Simulation summary

With r2SCAN ΔSCF on r2SCAN+rVV10 geometries, we obtain for a surface N atom (bonded to 3 Ga, and to O of the adsorbate; 0.1 Å below the adsorbate-free surface's top heavy atom) beside intact adsorbed O2 on bare GaN(10-10) surface (coverage 1.01 per nm²) (remark: its lab check passed, but had no case like this) a N 1s BE (vs. E_vac of the adsorbate-free surface, one-point calibration to experiment) of 403.20 eV, a binding energy offset of the nitrogen 1s photoemission peak from the substrate's own peak of 1.41 eV, an initial-state term of ΔE_B(N 1s) relative to the substrate line of 0.87 eV and a relaxation contribution to the N 1s chemical shift with respect to the substrate peak of 0.54 eV. Calculations on a C atom (bonded to 3 H and Si; one of 3 alike) of intact adsorbed SiMe3(NMe2) on bare Cu2O(111) surface (coverage 0.81 per nm²) with HSE06 ΔSCF on r2SCAN+rVV10 geometries (remark: its lab check passed, but had no case like this; another termination may be more stable; the surface is metastable, as it has a lower form) yield a C 1s BE (vs. E_vac of the adsorbate-free surface, one-point calibration to experiment) of 289.55 eV. With rev-vdW-DF2, we obtain for CH3(ads) on NbSi2(10-12) with Si termination and a precoverage of 13.7 Si/nm² (1.53 nm² cell) (remark: the surface itself rearranges; the layer rearranges into a higher form than its reference, and a lower one may exist; the layer has a lower arrangement that the search missed) a net adsorbate charge (Bader partitioning of the electron density) of -0.63 e, a ΔΦ_ads of -0.13 eV and an upper end of the adsorbate's harmonic vibrational spectrum of 3019 cm⁻¹. With r2SCAN+rVV10, we obtain for a shorted metal-ferroelectric-metal structure of Pca2_1 Hf0.5Zr0.5O2(111) with Ru(0001) as top and bottom electrodes (6 cation planes thick, ordered alloy, hcp Ru strained to fit the film, abrupt single-domain model, polarization counted from cubic fluorite, with Pt in place of the metal of the electrode's first plane at its top interface, polarized away from the top interface, at the interface that the polarization points toward) (remark: not checked against measurements) a surface density of contacts between the film's O and the electrode's Ru of 6.6 per nm², a d_min(O_film–Ru_electrode) of 2.05 Å, an average O(film)–Ru(electrode) contact distance of 2.09 Å, a surface density of contacts between the film's Zr and the electrode's Ru of 17.7 per nm², a d_min(Zr_film–Ru_electrode) of 2.98 Å and an average Zr(film)–Ru(electrode) contact distance of 3.42 Å. Calculations on a Ge substitutional on Al neighboring a Ge substitutional on Al (GeAl–GeAl) in w-aluminum nitride (charge 0) with r²SCAN yield an Al Bader charge (one atom, 3.4 Å from the defect center) of 2.41 e, an Al Bader charge (one atom, 3.5 Å from the defect center) of 2.41 e, an Al Bader charge (one atom, 3.6 Å from the defect center) of 2.43 e, a 2-atom average of the N net atomic charge (Bader) at 4.0 Å from the defect center of -2.40 e, a 3-atom average of the Al net atomic charge (Bader) at 4.1 Å from the defect center of 2.41 e and a 2-atom average of the Al net atomic charge (Bader) at 4.4 Å from the defect center of 2.41 e. With RPBE//rev-vdW-DF2, we obtain for the reaction CH3CH2I* → CH3CHI* + H* on Mo(110) precovered with 4.5 N(CH3)2 per nm² (1.12 nm² cell) (remark: the layer rearranges into a higher form than its reference, and a lower one may exist; a reactant or product has no intact minimum; further bonds break past the saddle) a saddle-point energy with respect to the gaseous reactant of 3.24 eV. With r²SCAN, we obtain for the V_W–He complex in tungsten mononitride (space group Pm-3m, #221) (He next to 4 N) a He LVM energy (lowest of 3 modes, fixed host) of 53 meV, an energy quantum of the second-highest of the three localised helium vibrations with the host held fixed of 83 meV and a highest vibrational mode energy ħω of He (host atoms fixed) of 83 meV. With PBE0-D3(BJ) on r2SCAN+rVV10 geometries, we obtain for the reaction La-O + H2O → La-OH + H-O of one molecule with one La-O bond in La2O3 in the amorphous state (at one 2.45 Å bond picked for a low transition state, with the attacked La bonded to 6 O, and the leaving O to 4 La at angles of 91°, 102° and 152° to the bond) (remark: a learned potential made the glass; the attacked bond doesn't fully break) a calculated electronic gap of the cell at k = 0 in the transition state (TS) of 5.43 eV and a calculated HOMO–LUMO gap of the product cell at Γ of 5.43 eV. Calculations on a suspended (10-10)-oriented film, 0.46 nm in thickness, of Al3Ir (space group P6_3/mmc, #194) (4 atomic layers, both faces Al-terminated, 300 K, current along [1-210]) with r²SCAN (remark: not checked against measurements; partly reconstructed from the ideal cut) yield a conductance per unit width in the ballistic limit (Fermi energy shifted by -0.2 eV) of 3.88 G₀/nm, a conductance per unit width in the ballistic limit (Fermi energy shifted by -0.1 eV) of 3.64 G₀/nm, a conductance per unit width in the ballistic limit (Fermi energy shifted by +0.1 eV) of 3.50 G₀/nm and a conductance per unit width in the ballistic limit (Fermi energy shifted by +0.2 eV) of 3.23 G₀/nm. With r2SCAN+rVV10, we obtain for one CO molecule in TiSi2O6 in the amorphous state (remark: not checked against measurements; a learned potential made the glass; in some cells counted from a lower form of the glass) a solution energy at the most stable site (relative to the free gas, negative if bound, median of 5 cells) of -0.41 eV and a ZPE-corrected solution energy at the most stable site (relative to the free gas, negative if bound, median of 5 cells) of -0.35 eV. With binary-encounter-Bethe (BEB) theory on G0W0 levels//ωB97X-D3(BJ), we obtain for gaseous WO2Br (name: bromodioxotungsten) (remark: not checked against measurements) a Maxwellian electron-impact ionization rate coefficient at T_e = 2 eV of 2e-16 m³/s, a Maxwellian electron-impact ionization rate coefficient at T_e = 3 eV of 1.9e-15 m³/s, a Maxwellian electron-impact ionization rate coefficient at T_e = 5 eV of 1.4e-14 m³/s and a Maxwellian electron-impact ionization rate coefficient at T_e = 10 eV of 7.5e-14 m³/s. With r²SCAN, we obtain for O in an interstitial position neighboring S at a substitutional site (O_i–S_Ge) in germanium-I (at the measured lattice, charge +2, Cs symmetry, local vibrational mode: the highest of 3, an asymmetric Ge-O-Ge stretch) a KE(defect O)/KE(mode) of 0.91, a fractional contribution to the mode kinetic energy from a Ge neighbour 1.75 Å away from the O of the defect of 0.06, a fractional contribution to the mode kinetic energy from a Ge neighbour 1.80 Å away from the O of the defect of 0.03 and a vibration angle of the defect's O atom from a ⟨111⟩ direction of 5 deg. With PBEsol on r2SCAN+rVV10 geometries, we obtain for a free-standing ZrO2 slab (parent phase: polar orthorhombic Pca21, orientation: (001), cation layers: 6) (polar axis c, 1×2 cell, with 2 × (OH⁻ added on the positive face and H⁺ added on the negative face), doped with 2 Gd for Zr and 1 O vacancy per 53 Å² cell, dopants in the outermost cation layer at the polarization's negative face) (remark: the same calculation in r2SCAN+rVV10 missed its lab check; includes a lasting rearrangement of the host; the doped film is only metastable with the dopants in the middle; includes a rearrangement of a face with the dopants in the middle) a segregation energy referenced to dopants in the middle of the film (negative when segregation is favored) of -0.234 eV per Gd. With HSE, we obtain for a regular Si-Si bond plus added chlorine in the near-interface region of SiO2-covered Si(001) (model 3) (1.6 Å into the Si from interface 1) (remark: one site in one model; the passivant doesn't stay bonded at the defect; the defect moves or rebonds away from this site; its depth differs with its charge; this method missed its lab check) an a_iso (29Si, atom with the most spin, q = 0) of -248.5 MHz. With HSE, we obtain for a N substitutional on O neighboring a Mg substitutional on In (NO–MgIn) in bixbyite indium(III) oxide (in its lowest form at each charge) (remark: the pair may not be bound; the supercell may bias an open shell's anisotropy; not checked against measurements) a change in defect formation energy at -1.5% volumetric strain under hydrostatic deformation, charge state -1, Fermi level at the VBM of -12 meV, a change in defect formation energy at +1.5% volumetric strain under hydrostatic deformation, charge state -1, Fermi level at the VBM of 1 meV, a formation energy shift for q = -1 at E_F = E_V under -2% in-plane biaxial strain on (001), energetically preferred orientation of -103 meV, a formation energy shift for q = -1 at E_F = E_V under +2% in-plane biaxial strain on (001), energetically preferred orientation of -68 meV, a strain-induced shift in formation energy for the lowest-energy defect orientation, uniaxial stress along [110], -1% strain, q = -1, E_F = E_VBM of -17 meV and a strain-induced shift in formation energy for the lowest-energy defect orientation, uniaxial stress along [110], +1% strain, q = -1, E_F = E_VBM of -12 meV. Calculations on an O atom (bonded to 2 In and 1 Zn; 2.76 Å from the defect) at interstitial H (charge +1; as a hydroxyl; nearest metals Zn at 2.5 Å, Ga at 2.6 Å, In at 2.6 Å, In at 2.7 Å and In at 2.7 Å) in amorphous oxide with a metal composition of In:Ga:Zn = 2:3:1 with HSE06 on r2SCAN geometries (remark: such values missed their lab check; a learned potential made the glass) yield a ¹⁷O QCC (C_Q) of 5.54 MHz.